Computed values

Calculations on Ge-site P adjacent to a Ge vacancy in zinc-blende Si0.5Ge0.5 (#216) (ordered-alloy cell, N↑ − N↓ equivalent to 1 μB with defect charge 0 and 0 μB with defect charge -1) with DD-r2SCAN (remark: the same atoms are lower as another defect; it has rearranged away from the named sites; a lower electronic state was found; one vibration describes it poorly; from an extrapolated curve; such values missed their lab check) yield a HR factor, q = 0, starting at the q = -1 geometry of 24.